{"formula": "Pd10CdGaAs2", "sg": "Pmmm", "case": "+1% biaxial strain in the (100) plane", "xc": "r²SCAN", "longest distance from Cd to its first shell of neighbours [Å]": 2.898, "strain normal to the (100) plane [%]": -1.210}
{"formula": "Ba2Cu2Cd2Te5 (barium copper cadmium telluride)", "sg": "P1, No. 1", "case": "at 0.5 GPa", "xc": "HSE", "longest distance from Cd to its first shell of neighbours [Å]": 3.110, "change in volume [%]": -1.631}
{"formula": "CdAsP", "sg": "C2", "case": "at 2 GPa", "xc": "r²SCAN", "longest distance from Cd to its first shell of neighbours [Å]": 2.932, "change in volume [%]": -3.854}
{"formula": "Mg2Cd5STe6", "sg": "Cm, No. 8", "case": "-2% uniaxial strain along [010]", "xc": "r²SCAN", "longest distance from Cd to its first shell of neighbours [Å]": 2.847, "mean transverse strain [%]": 0.667}
{"formula": "Sr-Cd-Zn-Ag compound SrCd6ZnAg3", "sg": "Amm2, No. 38", "case": "at 6 GPa", "xc": "r²SCAN", "longest distance from Cd to its first shell of neighbours [Å]": 3.394, "change in volume [%]": -7.772}
{"formula": "CdHgZn6Te8 (cadmium mercury zinc telluride)", "sg": "Cm, No. 8", "case": "-3% uniaxial strain along [010]", "xc": "r²SCAN", "longest distance from Cd to its first shell of neighbours [Å]": 2.815, "mean transverse strain [%]": 0.834}
{"formula": "Cd4MgHgSe4Te2", "sg": "Pmm2, No. 25", "case": "at 1.5 GPa", "xc": "HSE", "longest distance from Cd to its first shell of neighbours [Å]": 2.785, "change in volume [%]": -3.004}
{"formula": "Mg4ZnCdO6 (magnesium zinc cadmium oxide)", "sg": "C2, No. 5", "case": "+2% uniaxial strain along [010]", "xc": "HSE", "longest distance from Cd to its first shell of neighbours [Å]": 2.281, "mean transverse strain [%]": -0.478}
{"formula": "CdSr2RhO5 (cadmium strontium rhodium oxide)", "sg": "Immm, No. 71", "case": "-0.75% biaxial strain in the (001) plane", "xc": "r²SCAN", "longest distance from Cd to its first shell of neighbours [Å]": 2.939, "strain normal to the (001) plane [%]": 0.405}
{"formula": "Cd3Sn2Se2Te3", "sg": "C2/m, No. 12", "case": "-0.75% biaxial strain in the (001) plane", "xc": "r²SCAN", "longest distance from Cd to its first shell of neighbours [Å]": 3.092, "strain normal to the (001) plane [%]": 0.756}
{"formula": "Ag-Al-Cd compound Ag10AlCd", "sg": "C2/m, No. 12", "case": "-1.5% biaxial strain in the (010) plane", "xc": "r²SCAN", "longest distance from Cd to its first shell of neighbours [Å]": 3.005, "strain normal to the (010) plane [%]": 1.640}